PBE predicts that an isolated sheet of GeAsSe (-1% uniaxial strain in its plane, at right angles to a shortest lattice vector) has a lowest optical phonon frequency at Γ (imaginary shown as negative) of 26.91 cm⁻¹.
rSCAN predicts that LaHgGa (P-6m2) has a D(E) averaged from about 0.2 eV below to about 0.2 eV above E_F of 0.698 states/eV per atom and an average Fermi velocity of 4.400 10⁵ m/s.
PBE predicts that CaSc2Si2O8 (P-3c1) has a crystal density of 2.692 g/cm³, a mean nearest-neighbour (NN) spacing of 1.748 angstrom, a unit-cell edge length a of 5.378 angstrom, a c of 15.47 angstrom and a mean Sc-site bond distance (CN = 4) of 1.998 angstrom.
PBE predicts that FePb2TaO6 (Fm-3m) (remark: not the ground state; doubtful) has a calculated band-gap energy of 0.3 eV.
MACE-MPA-0 (machine-learned potential) gives TiMn4Al8 (I4/mmm) an elastic stiffness coefficient c44 of 62.81 GPa.
PBE0@PBE gives a sheet of GaSe a calculated band-gap energy of 3.5 eV.
PW91 predicts that ordered Ge0.25Si0.75O2 (P321) (P321 order with 12% unlike pairs) has a calculated band-gap energy of 3.9 eV.
r2SCAN predicts that TiS (titanium monosulfide) (F-43m) has a D(E) averaged from about 0.2 eV below to about 0.2 eV above E_F of 1.291 states/eV per atom, an average Fermi velocity of 2.466 10⁵ m/s, a spin polarisation near the Fermi level of 61.59 % and a maximum atom-resolved spin moment of 0.979 μ_B.
r2SCAN gives InNaO (P4222) a D(E) averaged from about 0.4 eV below to about 0.4 eV above E_F of 0.260 states/eV per atom.
PBEsol predicts that BiCrO3 (bismuth chromite) (R32) (-1% uniaxial strain along [0001]) has an average transverse strain of 0.320 %.
r2SCAN predicts that PtIr2Al6 (Pmmm) has a D(E) averaged from about 0.2 eV below to about 0.2 eV above E_F of 0.366 states/eV per atom.
PBE gives CoPd3 (Pm-3m) (remark: doubtful) a D(E) averaged from about 0.2 eV below to about 0.2 eV above E_F of 1.616 states/eV per atom and an average Fermi velocity of 2.180 10⁵ m/s.